Calculated properties

With r2SCAN, we obtain for SrSi₂ [P4₃32] a compression modulus of 64 GPa. In the lab, it shows a bulk modulus of 50.3 GPa (SrSi2 type).

With HSE06, we obtain for ZnAuPdLa [R3m] a compression modulus of 82 GPa.